Simulation summary

Q: What does DFT-HSE06 give for a Co atom occupying an Ir lattice site (next to 6 Al, 4 Ir, 2 Ru and 2 Ti) in Ti2Ru3Ir3Al4 (Imm2, #44) (1 in 6)?
A: The density of states within about 0.4 eV of the Fermi level is 0.181 states/eV per atom.

Q: What does DFT-PBEsol give for Y2IrSi(010) (Amm2, #38) (4.1 Å film)?
A: The surface energy is 1.43 J/m2.

Q: What does DFT (LDA) give for Rb2InGaAs2O (Cm, #8)?
A: The electron effective mass is 0.13 m_e.

Task: estimate the vdW-DF-C09 result for a Co atom occupying a Ni lattice site in PtNiCu2 (I4/mmm, #139) (1 in 8) (remark: doubtful: it includes the strain energy of another functional's geometry).
Answer: substitution energy 0.38 eV

Task: estimate the HSE12+SOC result for the (010) surface of InAlTe3 (P21/c) (4.1 Å film).
Answer: electron affinity 3.32 eV

Task: estimate the DFT-PBEsol result for Co5Ag2Cu (P3m1).
Answer: formation energy 0.26 eV/atom

Q: What does SevenNet-l3i5 (machine-learned potential) give for ScAl2Si2(0001) (P-3m1, #164) (6.2 Å film)?
A: The surface energy is 0.87 J/m2.

Task: estimate the PBEsol+DMFT result for a Ga atom occupying a Ge lattice site (3-fold site) in Co2Hf3Ge4 (C2/m, #12) (1 in 16).
Answer: largest lasting moment of a d shell in the paramagnet 0.312 μB and largest instantaneous moment of a d shell 1.408 μB

Q: What does HSE12 give for BaCd2(110) (Imma, #74) (11.0 Å film)?
A: The work function is 2.86 eV.

Q: What does DFT-PBEsol give for Si3CO8 (C2, #5)?
A: The calculated band gap is 6.05 eV.

Task: estimate the DFT-HSE06 result for a neutral O self-interstitial in CuMoO4 (Cmcm, #63) (36-atom cell, from the pure elements).
Answer: formation energy 1.61 eV

Task: estimate the vdW-DF3-opt1 result for a Ni atom occupying a Si lattice site in 1T-SiTe2 (1 in 9) (remark: doubtful).
Answer: density of states within about 0.4 eV of the Fermi level 0.421 states/eV per atom